DFT results

tungsten trioxide in P-421m, uniaxial [001] strain of -2.4% by optB88-vdW (remark: doubtful: the cell's symmetry or starting geometry may have kept it from a lower structure) → orientationally averaged effective hole mass (harmonic average) 1.723 mₑ
Cl in Cmce, +0.75% uniaxial strain along [100] by HSE06+D3 (remark: doubtful) → orientationally averaged effective hole mass (harmonic average) 7.072 mₑ
Be2Zn3Se3Te2 in R3m by GGA-PBEsol → orientationally averaged effective hole mass (harmonic average) 0.292 mₑ
La2PbI2 in R-3m, under biaxial strain of +1% in the (001) plane, other dimensions fixed by rev-vdW-DF2 → orientationally averaged effective hole mass (harmonic average) 0.623 mₑ, median photon energy of the optical transitions 1.241 eV, E_strain 1.490 meV atom⁻¹, average of the two in-plane principal stresses (tension taken as positive) 0.609 GPa
carbon dioxide in Pa-3 by HSE06+D3 (remark: doubtful) → orientationally averaged effective hole mass (harmonic average) 5.147 mₑ
Hf3Si3N8 in C2 by WC (remark: doubtful) → orientationally averaged effective hole mass (harmonic average) 1.362 mₑ
SrLa2Se2F4 in I4/mmm by PBEsol+D3 → orientationally averaged effective hole mass (harmonic average) 0.519 mₑ
Si2PN3 in P21 by GGA-PBEsol → orientationally averaged effective hole mass (harmonic average) 0.756 mₑ, median photon energy of the optical transitions 5.890 eV
CaAl2ZrO6 in R32 by GGA-PBEsol → orientationally averaged effective hole mass (harmonic average) 0.979 mₑ
BaSr3O3 in Imm2, +1% biaxial strain in the (001) plane by r²SCAN → orientationally averaged effective hole mass (harmonic average) 0.588 mₑ, E_strain 0.461 meV atom⁻¹, average of the two in-plane principal stresses (tension taken as positive) 0.291 GPa
Ca6SO2I6 in P-31m by rVV10 → orientationally averaged effective hole mass (harmonic average) 0.563 mₑ, VRH shear modulus G 10.14 GPa, VRH-averaged elastic modulus E 27.15 GPa, c11 54.51 GPa, c12 32.78 GPa
lithium niobate-type magnesium titanate, under biaxial strain of +2% in the (0001) plane, other dimensions fixed by HLE16 (remark: doubtful) → orientationally averaged effective hole mass (harmonic average) 2.950 mₑ